| compound | case | theory | remark | IR intensity per cell from the dynamic dipole normal to the surface [km/mol] |
|---|---|---|---|---|
| α-cristobalite SiO2(101) with 4.9 single silanols per nm² | band of the O-H stretch of OH bonded to Hf and Ta (one mode per cell) at the reacting site after the step Ta-O-H* + HfCl4 → Ta-O-HfCl3* + HCl (earlier: TaCl5 binds at O-H and loses Cl as HCl, then H2O replaces the grafted group's Cl with OH, releasing HCl (four times)), 1.6 nm² cell | DFT-PBEsol | not checked against measurements; the product may have lower forms | 10 |
| bare Mo(110) | band of the antisymmetric C-H stretch of CH3 bonded to Al (2 modes per cell) at the reacting site after the step AlHMe2 → AlMe2* + H*, 1.1 nm² cell | DFT-PBEsol | not checked against measurements; the product may have lower forms | 0.4 |
| otherwise H-covered Si0.5Ge0.5(001)-2×1 | band of the Si-Ge stretch of GeH3 bonded to Si (mixed with the motion of the slab's own bonds; 2 modes per cell) at the reacting site after the step Ge2H6(g) → GeH3* + GeH3* (at the two atoms of one dimer (bare Si and bare Si)), 2.5 nm² cell | r2SCAN+rVV10 | not checked against measurements; the product may have lower forms | 0.0 |
| bare buckled-dimer Si(100)-p(2×2) surface | band of the umbrella of CH3 bonded to N (mixed with the antisymmetric deformation of CH3 bonded to N; 6 modes per cell) at the reacting site after the step HfCp(NMe2)3 → Hf(C5H5)(NMe2)2* + NMe2*, 1.2 nm² surface cell | r2SCAN+rVV10 | not checked against measurements; the product may have lower forms | 4.4 |
| amorphous InGaZnO4 with 6.9 OH/nm² | band of the O-H stretch of OH bonded to Ga (one mode per cell) at the reacting site before the step O-ZrCl3* + H2O → O-ZrCl2(OH)* + HCl (earlier: ZrCl4 binds at O-H and loses Cl as HCl), 1.2 nm² surface cell | rev-vdW-DF2 | not checked against measurements; one small patch, and a learned potential made the glass; other bonds also changed, which the equation doesn't show | 11 |
| β-Si3N4(0001) covered with NH2 (6.0 nm⁻²) and NH (6.0 nm⁻²) | band of the bend of NH bonded to two Si (the lower in wavenumber of 2 such; one mode per cell) at the reacting site after the step N-H* + MoF6 → N-MoF5* + HF, 1.5 nm² surface cell | rev-vdW-DF2 | not checked against measurements; other bonds also changed, which the equation doesn't show; the product may have lower forms | 0.1 |
| hydroxylated monoclinic HfO2(-111) with terminal and bridging OH densities of 2.3 and 2.3 nm⁻² respectively | band of the O-H stretch of OH bonded to Hf and Ru (one mode per cell) at the reacting site after the step O-H* + Ru(EtCp)(dmpd) → O-Ru(EtCp)* + Hdmpd (dmpd = 2,4-dimethylpentadienyl), 1.3 nm² surface cell | r2SCAN+rVV10 | not checked against measurements; the product may have lower forms | 2.9 |
| Ru(0001) (clean) | band of the in-plane vibration of H bonded to three Ru (mixed with the up-and-down vibration of H bonded to three Ru; the highest in wavenumber of 3 such; one mode per cell) at the reacting site after the step SiH2Cl* → SiH2* + Cl* (earlier: SiH2Cl2 dissociates at its bond to Cl), 1.0 nm² surface cell | DFT-PBEsol | not checked against measurements; two H had left the Si atom beforehand, which the equation doesn't show; the product may have lower forms | 0.1 |